At the r2SCAN level, an O atom (bonded to 1 In, 1 Ga and 2 Zn; 3.31 Å from the defect) at an O vacancy holding one H (charge +1; as H on metal; the missing O was bonded to 1 In, 2 Ga and 1 Zn; nearest metals Ga at 2.0 Å, Zn at 2.1 Å, In at 2.3 Å, Ga at 2.4 Å and Ga at 3.4 Å) in amorphous In-Ga-Zn oxide (In:Ga:Zn = 2:3:1) (remark: such values missed their lab check; a learned potential made the glass; includes a lasting rearrangement of the glass) shows an electric quadrupole coupling constant C_Q of the O-17 nucleus of -1.44 MHz and an asymmetry parameter η of the electric field gradient tensor of 0.40.

According to HSE06, the point defect Os(Hf) in monoclinic hafnium dioxide in No. 14 (charge +1, spin 3/2, about C1 symmetry, nucleus: O with 3 Hf at 2.06 to 2.13 Å, 2.77 Å from the atom with the most spin) has a ¹⁷O A-tensor eigenvalue of smallest magnitude of -2.39 MHz, a ¹⁷O principal hyperfine coupling constant (middle by magnitude) of -2.42 MHz, a principal component of A(¹⁷O) with the largest absolute value of -8.32 MHz and a core-polarisation term of the isotropic ¹⁷O HFCC of 1.29 MHz.

At the harmonic transition-state theory on rev-vdW-DF2 level, the reaction Cu(CH3CH(CH2)CH3)* → Cu* + CH3CH(CH2)CH3* on Al/Cu-terminated θ-CuAl2(101) (remark: this method missed its lab check on barriers; a bond is so stretched that an adsorbate may be little more than its pieces; the surface itself rearranges; only an estimate, as no saddle converged) shows a base-10 logarithm of the forward reaction rate constant in s⁻¹ at 200 °C of 12.3, a base-10 logarithm of the forward reaction rate constant in s⁻¹ at 300 °C of 12.3 and a base-10 logarithm of the forward reaction rate constant in s⁻¹ at 400 °C of 12.3.

At the r2SCAN+rVV10//rev-vdW-DF2 level, SiH3/RhSi(011) (MnP-type, b < a < c setting, Si-terminated) with 8.8 Cl/nm² preadsorbed (1.58 nm² of surface per periodic cell) (remark: the same calculation in rev-vdW-DF2 missed its lab check on clean surfaces; an adsorbed state may be short-lived) shows a change in E_ads with respect to the pristine surface (positive = less strongly bound) of 0.25 eV.

At the DD-r2SCAN level, the Mn(Ga)-Li(i) complex in wurtzite gallium mononitride in No. 186 (ground-state structure at each charge state q) (remark: not checked against measurements) shows a lowest principal elastic dipole moment at charge 0 (positive sign: defect expands the lattice) of 9.7 eV, an intermediate eigenvalue of the elastic dipole tensor in charge state 0 (positive for lattice expansion) of 10.8 eV and a largest principal value of the elastic dipole tensor in charge state 0 (positive for lattice expansion) of 12.2 eV.

According to r2SCAN on r2SCAN+rVV10 geometries, an F atom (bonded to Ta; 3.1 Å above the adsorbate-free surface's top heavy atom; one of 2 alike) of intact adsorbed TaF5 on clean Ir(111) surface (at a coverage of 0.98/nm²) has a ground-state QTAIM charge of F of -0.64 e, a F Bader charge (core-hole state, incl. hole charge) of 0.03 e and a Bader electron gain ΔN of the adsorbate in response to core ionization (overestimates the transferred charge) of 0.53.

At the PBEsol on HSE06 geometries level, the point defect Hg(Si) in β-trisilicon tetranitride (spin-1/2 center with charge -1, near-Cs symmetry) shows an integrated spin density summed over all Hg sites of 0.15 electrons, an integrated spin density summed over all N sites of 0.81 electrons and an integrated spin density summed over all Si sites of 0.04 electrons.

At the HSE06 on r2SCAN geometries level, an O atom (bonded to 1 In and 2 Ga; 2.64 Å from the defect) at an O vacancy holding one H (charge +1; as H on metal; the missing O was bonded to 1 In and 2 Ga; nearest metals Ga at 1.7 Å, In at 2.1 Å, Ga at 2.3 Å, Ga at 3.2 Å and Ga at 3.4 Å) in amorphous oxide of In and Ga in the atomic ratio 1:5 (remark: such values missed their lab check; a learned potential made the glass) shows an electric quadrupole coupling constant C_Q of the O-17 nucleus of 6.37 MHz.

At the transition-state theory on r2SCAN+rVV10 level, a single S adatom on W(110) (remark: this method missed its lab check on barriers) shows a Γ_hop per path in the easiest direction at 25 °C of 0.41 s⁻¹, a Γ_hop per path in the easiest direction at 100 °C of 140 s⁻¹, a Γ_hop per path in the easiest direction at 250 °C of 110000 s⁻¹ and a Γ_hop per path in the easiest direction at 400 °C of 4.3e+06 s⁻¹.

At the rev-vdW-DF2 level, the reaction Ru(dmpd)2(g) + 7/6 O2(g) → Ru(s) + 11/6 Hdmpd(g) + 7/6 CO2(g) (Hdmpd: 2,4-dimethyl-1,3-pentadiene, dmpd: 2,4-dimethylpentadienyl) (remark: this method missed its lab check, putting depositions too far uphill) shows a ΔE_elec of reaction of -5.64 eV, a ΔG_rxn (200 °C, each gas at 1 bar) of -6.61 eV, a ΔG_rxn (300 °C, each gas at 1 bar) of -6.81 eV and a ΔG_rxn (400 °C, each gas at 1 bar) of -7.02 eV.

At the r2SCAN+rVV10 level, Hf0.5Zr0.5O2 in the polar orthorhombic Pca2_1 phase (film orientation (011), biaxial strain -3%, one Hf16Zr16O64 SQS, switching path: uniform, via tetragonal) (remark: not checked against measurements) shows an activation barrier for ferroelectric switching of 52.7 meV per formula unit, a switched charge density along c divided by two (Ps) of 59.6 μC/cm² and an out-of-plane component of the spontaneous polarization (Ps) of 43.4 μC/cm².

According to DD-PBE0 on HSE06 geometries, the point defect Ge(La) in hexagonal lanthanum(III) oxide in No. 164 (charge -2, spin 1/2, about C1 symmetry, nucleus: La with 7 O at 2.34 to 2.88 Å and 1 Ge at 3.25 Å, 3.25 Å from the atom with the most spin) (remark: this charge is never the stable one) has a net spin within the atom's Voronoi cell of 0.015 electrons.

According to rev-vdW-DF2, an ordered monolayer of the amine C10H6F17N (R-NH2 → RNH2*, R = 1H,1H,2H,2H-perfluorodecyl) on pristine (110) surface of rutile GeO2 (2-molecule cell, 3.74 molecules/nm²) (remark: sensitive to the slab's thickness) has a n(gauche) for the tail bonds of 1 per cell, an average number of bonds anchoring the adsorbate to the surface of 1 per molecule and a mean bond length between adsorbate N and surface Ge of 2.17 Å.

According to r2SCAN ΔSCF, the Sr(Zr)-V(O) complex in m-zirconium oxide (charge 0, on the O site with 3 Zr at 2.05 to 2.16 Å, atom: Sr with 7 O at 2.28 to 3.07 Å, part of the defect) (remark: such values missed their lab check, which had only other elements) has a Sr 3d core-level binding energy shift relative to substitutional Sr on the Zr site in charge state -2 of 1.39 eV, a Sr 3d BE shift due to initial-state effects, relative to the Sr-on-Zr defect at q = -2 of 1.36 eV and a final-state contribution to the Sr 3d core-level shift relative to Sr on the Zr site in charge state -2 of 0.03 eV.

At the HSE06 level, an O vacancy near the interface of SiO2 on Si3N4 (model 2) (0.6 Å into the amorphous SiO2 from interface 1, at a site bonded to 2 Si) (remark: one site in one model; shallow levels aren't counted) shows a q(EF = E_VBM), a-Si3N4 of 2 e and a stable charge state at the CBM of amorphous Si3N4 of -1 e.

According to LAK on r2SCAN geometries, an In atom (with a share of the trapped electrons; neighbours O at 2.07, 2.12, 2.14 and 2.16 Å; nearest metal In at 3.02 Å; 1.91 Å from the defect) at an O vacancy (charge 0; the missing O was bonded to 2 In and 2 Zn; nearest metals In at 1.8 Å, In at 1.9 Å, Zn at 2.0 Å, Zn at 2.6 Å and Ga at 3.7 Å) in amorphous mixed oxide of indium, gallium and zinc in the atomic proportions 5:1:6 (remark: such values missed their lab check, which had only other elements; a learned potential made the glass) has a nuclear quadrupole interaction constant C_Q(¹¹⁵In) of 89 MHz and an asymmetry parameter η of the electric field gradient tensor of 0.71.